Formula  Case  Functional  Remark  Result
stepped Si(001)-(2×1) with nonrebonded SB steps, H-terminated except at the reaction site  reaction Si2H6(g) → SiH3* + SiH3* (dissociative adsorption) at two neighbouring atoms of a step's edge (bare Si and bare Si), surface cell area 4.73 nm²  r2SCAN+rVV10  this method missed its lab check on barriers; a spin crossing wasn't calculated; its electronic state is in doubt  activation barrier relative to the adsorbed state 0.72 eV; TS energy vs. separated reactants 0.34 eV; reverse activation energy 2.76 eV; overall energy barrier (largest rise from any state to a later one) 0.72 eV
a-SiO2 with a surface OH coverage of 4.1 per nm²  reaction O-H* + Hf(MeCp)2Me(OMe) → O-Hf(MeCp)2Me* + MeOH (Hf(MeCp)2Me(OMe) = methoxo(methyl)bis(methylcyclopentadienyl)hafnium) at a full inhibitor layer of butylphosphonic acid (bound by BuPO3H2 + OH* → PC4H10O3* + H2O; 3.4 per nm²), at a gas pressure of 10 Pa, in a 1.45 nm² simulation cell  transition-state theory on optB88-vdW//r2SCAN+rVV10  not checked against measurements; a higher saddle may lie on the way; a spectator ligand has slipped on or left its metal; an unconfirmed saddle; one patch of a glass that a learned potential made; the slab has a lower form; with estimated vibrations  lg(k/s⁻¹) for the reaction starting from the adsorbed state, 250 °C -21.4
wurtzite-structure AlN containing 16.7 at.% gallium and 16.7 at.% lanthanum relative to total cations  σ = 0, monodomain, single SQS configuration, Al32Ga8La8N48  DFT-PBEsol  not checked against measurements  33 component of the piezoelectric stress tensor e 1.24 C m⁻²; 31 component of the piezoelectric stress tensor e -0.58 C m⁻²; 15 component of the piezoelectric stress tensor e -0.54 C m⁻²; e31,f piezoelectric coefficient of a substrate-clamped film -1.01 C m⁻²
aqueous Si–N cleavage of the Si(NHSiH3)2(OH)-NHSiH3 cluster model of SiN_x with water as the reactant and HF as the promoter  3 additional explicit H₂O, etchant at 1 mol L⁻¹, associative reaction path  B3LYP-D4/C-PCM  this method missed its lab check; ωB97M-V's Si-N barriers are far below those from measured etch rates  Gibbs free energy increase at 25 °C between the two points that define the ωB97M-V barrier 61.9 kJ/mol